| crystal | symmetry | theory | remark | alloy formation enthalpy from the Pm-3m parent compounds Hf3AuN and Zr3AuN [meV atom⁻¹] |
|---|---|---|---|---|
| Hf2ZrAuN | P4/mmm, #123 | MS2 | doubtful: it includes the strain energy of another functional's geometry | 0.705 |